Calculated properties

With r2SCAN, we obtain for a Ti4MoN4(1 0 0) slab (space group I4/m) (9.9 Å slab) a density of electronic states g(E) within roughly 0.2 eV on either side of the Fermi level of 0.512 states/eV per atom.
Calculations on Sr2AgGe2 (space group C2/m) with r2SCAN yield a density of electronic states g(E) within roughly 0.2 eV on either side of the Fermi level of 0.407 states/eV per atom.
Calculations on a CaMgAu2(11-20) slab (space group R-3m) (4.7 Å slab) with PBEsol yield a density of electronic states g(E) within roughly 0.2 eV on either side of the Fermi level of 0.401 states/eV per atom.
With r2SCAN, we obtain for a Co3PdNi2(11-20) slab (space group P-6m2) (6.3 Å slab) a density of electronic states g(E) within roughly 0.2 eV on either side of the Fermi level of 0.904 states/eV per atom, a spin polarization ratio near the Fermi energy of -69.88 % and a largest local magnetic moment (spin contribution) of 2.186 μ_B.
With rev-vdW-DF2, we obtain for a CaRhBi(0 1 0) slab (space group Pnma) (7.0 Å slab) a density of electronic states g(E) within roughly 0.2 eV on either side of the Fermi level of 0.802 states/eV per atom.
Calculations on an AgAl7(11-20) slab (space group R-3m) (5.7 Å slab) with PBEsol (remark: doubtful) yield a density of electronic states g(E) within roughly 0.2 eV on either side of the Fermi level of 0.481 states/eV per atom.
With HSE12s, we obtain for a (010) surface slab of InAuZrTe3 (ca. 8 Å thick, in the ordered crystal's own setting, outermost In sites occupied by Hg) a density of electronic states g(E) within roughly 0.2 eV on either side of the Fermi level of 0.483 states/eV per atom.
Calculations on a Mn2FeB2(1 0 1) slab (space group P4/mbm) (6.4 Å slab) with HISS yield a density of electronic states g(E) within roughly 0.2 eV on either side of the Fermi level of 0.117 states/eV per atom, a spin polarization ratio near the Fermi energy of 72.07 % and a largest local magnetic moment (spin contribution) of 3.838 μ_B.
Calculations on a GaSb(1 0 0) slab (space group I-4m2) (10.9 Å slab) with PBEsol yield a density of electronic states g(E) within roughly 0.2 eV on either side of the Fermi level of 0.366 states/eV per atom.
Calculations on the (110) surface of FeCo4Ga5 (space group P4/mmm) (8.0 Å film) with r2SCAN yield a density of electronic states g(E) within roughly 0.2 eV on either side of the Fermi level of 0.573 states/eV per atom, a spin polarization ratio near the Fermi energy of -22.33 % and a largest local magnetic moment (spin contribution) of 2.684 μ_B.
Calculations on VRuCoGa (space group F-43m) with OFR2 yield a density of electronic states g(E) within roughly 0.2 eV on either side of the Fermi level of 0.697 states/eV per atom, a mean Fermi speed of 2.079 10⁵ m/s, a spin polarization ratio near the Fermi energy of 93.67 % and a largest local magnetic moment (spin contribution) of 0.881 μ_B.
With WC, we obtain for a Ca2Cu3Zn(10-10) slab (space group P63/mmc) (13.8 Å slab) a density of electronic states g(E) within roughly 0.2 eV on either side of the Fermi level of 0.532 states/eV per atom.